Computed values

r2SCAN+rVV10 predicts that a free-standing (100) film of 6 cation layers cut from β (C2/m) Ga2O3 (indexed on a 12.2 × 3.0 × 5.8 Å cell, 2×1 cell, bare, doped with 1 In for Ga per 35 Å² cell, dopants in the second cation layer) (remark: this method missed its lab check) has a segregation energy of indium relative to the middle of the film, negative if favourable of -0.065 eV per In.